Computed values

V5Si3 on InGaAs2(001) / DFT-r2SCAN / energy per unit interface area 1.25 J m⁻²
Fe2P contact on 3C-SiC(001) / DFT-r2SCAN / energy per unit interface area 1.68 J m⁻²
YRh5 contact on InP(001) / DFT-r2SCAN / energy per unit interface area -1.39 J m⁻²
WN contact on β-Ga2O3(010) / DFT-r2SCAN / energy per unit interface area 0.48 J m⁻²